Relaxed structures from a DFT study of S on Te's site at the perfect screw dislocation in ZnTe (F-43m)

They can include metastable forms and reference structures, such as a clean host or a free molecule. Learned potentials proposed many of the starting structures, and made any amorphous part.

The defect in the dipole's cell (STe287Zn288, charge +1, net moment 1 μB), relaxed in r2SCAN:
576
Lattice="22.9788 -21.1906 2.1604 22.2197 21.1906 -2.162 0 0 17.2967" pbc="T T T"
Zn 32.452 11.066 -1.016
Te 14.894 10.085 -0.886
Te 29.935 10.225 -0.799
Zn 17.39 10.978 -0.72
Te 17.383 13.63 -0.732
Zn 27.395 14.603 -0.666
Te 19.933 6.574 -0.579
Te 27.442 6.68 -0.598
Te 22.415 10.139 -0.613
Zn 24.904 11.053 -0.634
Te 24.901 13.7 -0.584
Zn 19.877 14.515 -0.586
Zn 22.417 7.492 -0.541
Zn 19.956 3.927 -0.389
Te 19.854 17.162 -0.441
Zn 22.331 18.082 -0.389
Te 22.207 20.724 -0.106
Zn 17.661 0.373 0.047
Zn 25.103 0.471 0.01
Te 15.216 -0.555 0.142
Te 30.093 -0.409 0.074
Zn 22.731 -3.11 0.328
Te 6.098 3.155 0.341
Te 27.781 -3.935 0.434
Zn 30.291 -3.086 0.534
Zn 38.747 3.852 0.541
Zn 15.242 -3.17 0.556
Zn 8.551 4.097 0.639
Te 8.592 6.721 0.76
Te 32.835 -7.489 0.854
Zn 35.704 0.482 0.937
Te 36.172 3.09 0.909
Zn 12.754 -6.661 0.966
Te 12.751 -4.032 0.969
Zn 33.719 7.548 1.041
Te 11.117 10.142 1.015
Zn 35.357 -6.686 1.141
Te 35.375 -4.039 1.114
Zn 11.126 7.49 1.12
Te 33.715 10.186 1.116
Zn 13.634 10.973 1.244
Te 10.229 -7.478 1.254
Te 31.195 6.741 1.346
Te 13.686 2.945 1.403
Zn 31.138 4.125 1.44
Te 16.164 6.53 1.435
Zn 28.669 11.1 1.388
Zn 16.135 14.482 1.43
Zn 7.661 -3.079 1.55
Zn 37.86 -3.149 1.513
Te 18.654 10.089 1.456
Te 26.176 10.193 1.517
Zn 21.145 10.997 1.544
Te 28.674 13.745 1.465
Zn 16.173 3.866 1.625
Te 23.69 6.628 1.63
Zn 18.656 7.437 1.556
Zn 26.171 7.549 1.567
Te 21.142 13.647 1.572
Zn 23.63 14.559 1.592
Te 5.148 -3.936 1.665
Te 28.708 3.159 1.745
Te 23.598 17.209 1.749
Te 21.243 3.054 1.808
Zn 23.711 3.985 1.808
Te 37.859 -0.536 2.013
Te 7.408 -0.412 1.979
Zn 40.3 0.417 2.07
Zn 2.45 0.469 2.073
Te 18.926 -0.512 2.232
Te 26.369 -0.425 2.208
Zn 13.821 0.314 2.199
Zn 21.38 0.42 2.169
Zn 28.804 0.548 2.186
Zn 9.675 0.691 2.449
Te 21.592 -18.145 2.469
Zn 24.068 -17.211 2.45
Te 24.006 -3.982 2.515
Zn 18.985 -3.152 2.529
Zn 4.828 4.037 2.516
Te 24.055 -14.567 2.634
Zn 26.489 -3.071 2.553
Te 40.075 3.018 2.628
Zn 19.024 -13.761 2.716
Zn 26.541 -13.648 2.693
Te 26.552 -11 2.748
Zn 21.527 -10.195 2.721
Te 21.533 -7.544 2.689
Zn 24.021 -6.633 2.672
Te 16.509 -4.06 2.708
Te 19.034 -11.108 2.801
Te 29.061 -7.447 2.802
Zn 16.519 -6.697 2.823
Te 31.593 -3.913 2.782
Te 9.86 3.252 2.832
Te 16.523 -14.669 2.862
Zn 29.048 -10.1 2.879
Zn 14.02 -10.191 3.038
Zn 31.575 -6.585 2.97
Te 14.016 -7.553 3.094
Te 34.322 -0.473 3.141
Zn 35.015 4.067 3.127
Zn 11.508 -3.085 3.163
Zn 34.125 -3.137 3.225
Te 34.981 6.684 3.174
Te 36.611 -7.57 3.338
Te 12.391 6.576 3.338
Zn 32.448 11.078 3.322
Te 11.646 -0.494 3.428
Te 14.892 10.076 3.436
Zn 8.966 -6.568 3.463
Zn 12.437 3.922 3.454
Zn 29.918 7.6 3.535
Te 29.932 10.234 3.53
Te 8.975 -3.911 3.637
Te 32.45 3.325 3.592
Zn 14.906 7.426 3.558
Zn 17.396 10.946 3.605
Te 17.397 13.591 3.595
Te 39.103 -4.065 3.688
Te 19.932 6.574 3.743
Te 27.438 6.684 3.73
Te 22.415 10.137 3.708
Zn 24.905 11.051 3.687
Te 24.902 13.699 3.737
Zn 19.881 14.507 3.738
Zn 27.397 14.602 3.656
Zn 22.418 7.49 3.781
Zn 41.578 -3.154 3.895
Zn 3.865 -3.071 3.868
Zn 32.26 0.786 3.901
Te 17.483 2.998 3.851
Zn 19.957 3.927 3.933
Zn 27.435 4.049 3.896
Te 19.857 17.157 3.884
Zn 22.335 18.079 3.939
Te 24.98 3.106 3.994
Te 41.506 -0.512 4.219
Te 3.705 -0.426 4.202
Zn 6.147 0.538 4.196
Te 22.215 20.72 4.246
Zn 36.58 0.353 4.296
Zn 43.963 0.423 4.265
Zn 25.093 0.472 4.33
Te 22.64 -0.467 4.361
Te 30.056 -0.406 4.416
Zn 17.663 0.373 4.37
Te 15.217 -0.554 4.466
Te 25.339 -18.087 4.588
Zn 20.336 -17.249 4.67
Te 20.253 -4.026 4.703
Zn 22.73 -3.109 4.652
Te 6.094 3.154 4.667
Zn 22.797 -13.694 4.809
Zn 20.272 -6.671 4.849
Te 27.772 -3.934 4.761
Te 20.309 -14.606 4.853
Te 27.808 -14.514 4.857
Te 22.797 -11.047 4.88
Zn 25.288 -10.139 4.902
Te 25.291 -7.489 4.851
Zn 27.784 -6.591 4.935
Zn 15.243 -3.168 4.88
Zn 30.281 -3.086 4.875
Zn 38.769 3.896 4.859
Zn 17.786 -10.214 4.98
Te 17.783 -7.572 4.974
Zn 8.548 4.095 4.964
Zn 15.296 -13.724 5.067
Zn 30.296 -13.614 5.058
Te 30.31 -10.973 5.066
Te 36.286 2.966 5.104
Te 8.589 6.717 5.085
Te 15.283 -11.082 5.167
Te 32.83 -7.496 5.178
Zn 32.829 -10.151 5.294
Zn 12.755 -6.657 5.293
Te 12.751 -4.028 5.294
Te 11.114 10.135 5.339
Te 35.344 -4.033 5.446
Zn 11.124 7.484 5.445
Zn 33.716 7.554 5.384
Zn 35.35 -6.677 5.462
Te 33.715 10.19 5.451
Te 10.229 -7.469 5.584
Zn 13.631 10.963 5.565
Te 13.685 2.944 5.728
Te 31.188 6.755 5.682
Zn 28.666 11.104 5.718
Zn 37.844 -3.191 5.842
Zn 31.129 4.141 5.786
Te 16.163 6.526 5.759
Te 18.656 10.079 5.787
Te 26.173 10.195 5.843
Te 28.672 13.748 5.792
Zn 16.138 14.43 5.75
Zn 7.663 -3.08 5.873
Zn 16.172 3.864 5.949
Zn 18.657 7.429 5.882
Zn 26.168 7.551 5.895
Zn 21.146 10.991 5.866
Te 21.145 13.64 5.895
Zn 23.633 14.555 5.915
Te 5.15 -3.937 5.987
Te 23.688 6.629 5.956
Te 21.241 3.055 6.133
Te 28.7 3.166 6.075
Zn 23.708 3.985 6.134
Te 23.605 17.204 6.072
Te 37.845 -0.583 6.348
Te 7.407 -0.413 6.301
Zn 40.278 0.383 6.424
Zn 2.458 0.47 6.411
Te 26.343 -0.426 6.536
Zn 13.82 0.313 6.523
Zn 21.379 0.421 6.495
Zn 28.768 0.552 6.514
Te 18.925 -0.512 6.558
Te 21.608 -18.134 6.794
Zn 24.082 -17.204 6.777
Te 24.001 -3.981 6.841
Zn 9.674 0.691 6.772
Zn 4.829 4.037 6.845
Zn 18.985 -3.152 6.854
Zn 26.483 -3.071 6.883
Te 40.076 3.002 6.944
Te 24.061 -14.561 6.959
Zn 19.045 -13.74 7.043
Zn 26.546 -13.647 7.018
Zn 21.534 -10.186 7.048
Te 21.534 -7.538 7.015
Zn 24.022 -6.63 7
Te 16.509 -4.061 7.033
Te 19.042 -11.093 7.127
Te 26.552 -11 7.073
Te 29.054 -7.454 7.126
Zn 16.52 -6.697 7.149
Te 31.58 -3.93 7.109
Te 16.548 -14.641 7.184
Zn 29.046 -10.104 7.203
Te 9.859 3.252 7.157
Zn 31.565 -6.595 7.293
Zn 14.022 -10.191 7.365
Te 14.017 -7.553 7.42
Te 34.232 -0.517 7.403
Zn 35.05 3.945 7.381
Zn 11.507 -3.085 7.49
Te 34.998 6.593 7.462
Zn 34.101 -3.121 7.594
Te 36.605 -7.583 7.656
Te 12.39 6.575 7.664
Zn 32.45 11.071 7.657
Zn 8.966 -6.567 7.795
Te 11.645 -0.493 7.753
Zn 12.436 3.922 7.779
Te 14.892 10.075 7.761
Te 32.461 3.28 7.897
Zn 14.906 7.425 7.882
Zn 29.914 7.606 7.868
Te 29.93 10.238 7.86
Zn 17.396 10.944 7.935
Te 17.396 13.587 7.932
Te 39.122 -4.126 7.98
Te 8.975 -3.91 7.964
Te 22.413 10.137 8.035
Zn 24.902 11.052 8.013
Zn 27.394 14.603 7.982
Te 19.931 6.573 8.071
Te 27.435 6.687 8.058
Zn 22.415 7.49 8.106
Te 24.9 13.699 8.064
Zn 19.883 14.499 8.06
Zn 41.579 -3.167 8.224
Zn 3.869 -3.073 8.191
Zn 32.239 0.735 8.242
Te 17.481 2.997 8.176
Zn 27.43 4.051 8.225
Te 19.866 17.144 8.204
Te 24.976 3.106 8.322
Zn 19.955 3.926 8.259
Zn 22.338 18.073 8.26
Te 3.714 -0.429 8.532
Zn 6.153 0.539 8.522
Te 41.476 -0.529 8.574
Zn 36.409 0.339 8.555
Zn 43.945 0.419 8.611
Te 22.216 20.714 8.573
Te 22.637 -0.467 8.691
Te 30.011 -0.414 8.738
Zn 17.661 0.372 8.695
Zn 25.089 0.473 8.667
Te 15.216 -0.556 8.79
Te 25.339 -18.086 8.919
Zn 20.335 -17.256 8.996
Te 20.25 -4.028 9.029
Zn 22.727 -3.11 8.979
Te 6.095 3.154 8.994
Zn 22.799 -13.696 9.135
Te 27.769 -3.938 9.088
Te 20.311 -14.611 9.179
Te 27.807 -14.515 9.184
Te 22.798 -11.049 9.206
Zn 25.288 -10.14 9.228
Te 25.291 -7.49 9.178
Zn 20.269 -6.673 9.176
Zn 15.243 -3.17 9.205
Zn 30.277 -3.081 9.195
Zn 38.765 3.872 9.171
Zn 17.781 -10.219 9.307
Te 17.78 -7.576 9.3
Zn 27.785 -6.594 9.262
Zn 8.548 4.096 9.29
Zn 15.293 -13.74 9.386
Zn 30.295 -13.616 9.384
Te 30.307 -10.976 9.391
Te 36.281 2.93 9.431
Te 8.59 6.719 9.411
Te 15.279 -11.096 9.492
Te 32.825 -7.506 9.5
Zn 32.826 -10.158 9.62
Zn 12.755 -6.66 9.62
Te 12.751 -4.031 9.62
Zn 33.743 7.49 9.687
Te 11.116 10.137 9.665
Zn 35.346 -6.704 9.79
Te 35.352 -4.072 9.77
Zn 11.124 7.487 9.771
Te 33.723 10.141 9.766
Te 10.229 -7.474 9.913
Zn 13.634 10.964 9.892
Te 31.199 6.738 9.999
Zn 28.662 11.107 10.044
Zn 37.869 -3.262 10.119
Te 13.686 2.944 10.053
Zn 31.144 4.124 10.077
Te 16.163 6.528 10.084
Te 18.654 10.084 10.12
Te 28.67 13.75 10.118
Zn 16.138 14.457 10.083
Zn 7.663 -3.079 10.199
Zn 18.656 7.433 10.21
Zn 26.164 7.553 10.22
Te 26.17 10.196 10.169
Zn 21.145 10.994 10.194
Te 21.142 13.642 10.224
Zn 23.63 14.556 10.241
Te 5.15 -3.936 10.313
Zn 16.173 3.865 10.274
Te 23.685 6.63 10.282
Te 28.708 3.163 10.396
Te 23.602 17.204 10.4
Te 37.792 -0.685 10.487
Te 21.238 3.054 10.459
Zn 23.704 3.987 10.46
Te 7.412 -0.412 10.626
Zn 2.455 0.469 10.734
Zn 13.822 0.313 10.848
Zn 21.375 0.42 10.822
Zn 40.196 0.358 10.794
Te 18.922 -0.514 10.883
Te 26.348 -0.426 10.872
Zn 28.775 0.551 10.851
Te 21.595 -18.139 11.128
Zn 24.073 -17.208 11.108
Zn 9.679 0.693 11.096
Te 24 -3.982 11.167
Zn 18.982 -3.155 11.18
Zn 26.483 -3.072 11.208
Zn 4.825 4.039 11.17
Te 24.059 -14.564 11.286
Zn 26.546 -13.645 11.345
Te 21.532 -7.542 11.34
Zn 24.02 -6.632 11.325
Te 40.031 2.984 11.285
Zn 19.038 -13.751 11.367
Te 26.556 -10.997 11.399
Zn 21.53 -10.191 11.373
Te 16.506 -4.066 11.358
Te 31.624 -3.897 11.425
Te 16.542 -14.66 11.505
Te 19.038 -11.102 11.452
Zn 29.053 -10.094 11.529
Te 29.071 -7.441 11.451
Zn 16.516 -6.703 11.475
Te 9.862 3.254 11.481
Zn 31.587 -6.568 11.614
Zn 14.018 -10.205 11.688
Te 14.014 -7.565 11.745
Zn 35.042 3.869 11.725
Zn 11.507 -3.085 11.814
Te 35.005 6.54 11.792
Zn 34.163 -3.101 11.919
Te 34.559 -0.5 11.927
Te 36.612 -7.585 11.984
Te 12.392 6.578 11.988
Zn 32.453 11.061 11.961
Zn 8.964 -6.565 12.118
Te 11.647 -0.494 12.078
Zn 12.438 3.924 12.103
Te 14.894 10.079 12.088
Te 32.459 3.233 12.194
Zn 14.908 7.429 12.207
Zn 29.917 7.598 12.18
Te 29.932 10.231 12.178
Te 39.111 -4.102 12.316
Te 8.974 -3.909 12.289
Zn 17.393 10.962 12.264
Zn 24.901 11.053 12.339
Te 17.39 13.608 12.265
Zn 27.393 14.604 12.308
Te 19.931 6.574 12.397
Te 27.436 6.685 12.378
Zn 22.415 7.492 12.433
Te 22.413 10.139 12.361
Te 24.899 13.7 12.39
Zn 19.88 14.512 12.388
Zn 41.572 -3.173 12.529
Zn 3.866 -3.073 12.517
Zn 32.368 0.667 12.471
Te 17.482 2.998 12.501
Zn 27.431 4.05 12.541
Te 19.85 17.155 12.534
Te 24.976 3.106 12.644
Zn 19.955 3.927 12.585
Zn 22.326 18.072 12.585
Zn 6.156 0.54 12.844
Te 41.458 -0.545 12.893
Te 3.718 -0.428 12.853
Zn 43.914 0.406 12.925
Te 22.219 20.715 12.88
Te 22.636 -0.469 13.016
Te 30.098 -0.411 13.042
Zn 17.661 0.372 13.02
Zn 25.087 0.474 12.995
Te 15.216 -0.556 13.115
Te 25.335 -18.088 13.247
Zn 20.302 -17.277 13.33
Zn 22.726 -3.111 13.304
Te 6.098 3.156 13.316
Te 20.249 -4.031 13.354
Te 27.782 -3.936 13.407
Te 20.297 -14.627 13.505
Te 27.808 -14.512 13.509
Zn 22.787 -13.705 13.46
Te 22.794 -11.056 13.53
Te 25.294 -7.491 13.5
Zn 20.266 -6.677 13.5
Zn 15.242 -3.171 13.529
Zn 30.29 -3.081 13.505
Zn 38.751 3.861 13.534
Zn 17.777 -10.229 13.632
Zn 25.285 -10.142 13.552
Te 17.777 -7.584 13.625
Zn 27.789 -6.593 13.583
Zn 8.551 4.1 13.612
Zn 15.287 -13.76 13.708
Zn 30.297 -13.607 13.708
Te 30.316 -10.966 13.715
Te 8.593 6.724 13.733
Te 15.275 -11.112 13.816
Te 32.849 -7.479 13.823
Zn 32.836 -10.136 13.942
Zn 12.753 -6.663 13.941
Te 12.75 -4.033 13.943
Te 36.228 2.975 13.893
Zn 36.022 0.306 13.989
Zn 33.736 7.505 13.986
Te 11.12 10.148 13.987
Zn 35.377 -6.673 14.117
Te 35.424 -4.031 14.088
Zn 11.127 7.495 14.093
Te 33.719 10.152 14.078
Te 10.229 -7.482 14.229
Zn 13.639 10.977 14.216
Te 31.201 6.725 14.307
Zn 37.898 -3 14.404
Te 13.687 2.945 14.377
Zn 31.143 4.11 14.379
Te 16.163 6.53 14.409
Te 18.655 10.088 14.442
Zn 28.666 11.103 14.364
Te 28.672 13.747 14.44
Zn 16.127 14.542 14.393
Zn 7.662 -3.078 14.523
Zn 18.656 7.437 14.534
Zn 26.168 7.552 14.543
Te 26.173 10.195 14.492
Zn 21.145 10.998 14.519
Te 21.142 13.646 14.549
Te 5.149 -3.935 14.638
Zn 16.173 3.867 14.599
Te 23.688 6.63 14.606
Zn 23.629 14.558 14.567
S 37.93 -0.729 14.683
Te 28.709 3.154 14.709
Te 23.599 17.207 14.723
Te 21.241 3.054 14.783
Zn 23.708 3.987 14.783
Te 7.412 -0.41 14.95
Zn 39.982 0.249 15.036
Zn 21.376 0.421 15.148
Zn 2.456 0.467 15.052
Te 18.923 -0.513 15.208
Te 26.374 -0.427 15.181
Zn 13.821 0.314 15.172
Zn 28.811 0.541 15.156
Zn 24.058 -17.214 15.432
Zn 9.679 0.694 15.419
Te 21.579 -18.151 15.454
Te 24.006 -3.983 15.488
Zn 18.982 -3.154 15.503
Zn 26.49 -3.072 15.527
Zn 4.827 4.038 15.49
Te 24.051 -14.569 15.61
Zn 24.021 -6.634 15.647
Te 39.994 2.906 15.614
Zn 19.028 -13.763 15.694
Zn 26.539 -13.648 15.669
Te 26.554 -11 15.722
Zn 21.526 -10.197 15.696
Te 21.533 -7.546 15.663
Te 16.507 -4.065 15.682
Te 31.62 -3.904 15.747
Te 16.528 -14.671 15.838
Te 19.034 -11.111 15.777
Te 29.07 -7.443 15.774
Zn 16.516 -6.702 15.797
Te 9.863 3.255 15.804
Zn 29.05 -10.096 15.852
Zn 31.586 -6.576 15.937
Zn 14.017 -10.204 16.007
Te 14.014 -7.564 16.066
Zn 11.507 -3.085 16.136
Te 34.47 -0.483 16.14
Zn 34.999 4.013 16.062
Te 34.981 6.643 16.131
Zn 34.162 -3.141 16.195
Te 36.62 -7.567 16.312
Te 12.393 6.581 16.31
Zn 8.965 -6.568 16.436
Te 11.647 -0.494 16.402
Zn 12.439 3.927 16.426
Te 32.44 3.284 16.529
Zn 14.909 7.433 16.531
Zn 29.924 7.59 16.497
Te 39.078 -4.003 16.622
Te 8.974 -3.912 16.611
Zn 32.303 0.725 16.725
Zn 3.864 -3.072 16.84
Te 17.483 2.998 16.824
Zn 41.563 -3.154 16.873
Zn 27.44 4.045 16.862
Te 24.984 3.104 16.965
Te 41.441 -0.513 17.143
Te 3.716 -0.428 17.175
Zn 43.91 0.41 17.216
Zn 6.154 0.54 17.168
Te 22.648 -0.467 17.335
Te 25.339 -18.089 17.563
Zn 20.264 -17.317 17.654
Te 20.254 -4.028 17.676
Te 20.281 -14.655 17.829
Te 27.808 -14.513 17.83
Zn 22.771 -13.72 17.784
Te 25.292 -7.495 17.823
Zn 20.27 -6.673 17.822
Te 22.788 -11.066 17.852
Zn 25.28 -10.148 17.875
Te 17.781 -7.577 17.947
Zn 27.787 -6.594 17.905
Zn 15.289 -13.737 18.038
Zn 30.297 -13.61 18.031
Te 30.312 -10.97 18.039
Zn 17.781 -10.22 17.954
Te 15.278 -11.093 18.14
Zn 32.832 -10.146 18.266
